Calculated properties

[PBEsol on HSE06 geometries] diamond cubic Si, S_Si-Al_Si pair, charge 0, spin 1/2, about Cs symmetry, nucleus: Si with 3 Si at 2.32 Å, with the most spin (remark: the isotropic part lacks core polarization): isotropic hyperfine interaction with the ²⁹Si nucleus = -77.2 MHz, silicon-29 dipolar hyperfine coupling constant (A∥ − A_iso)/2 = -28.2 MHz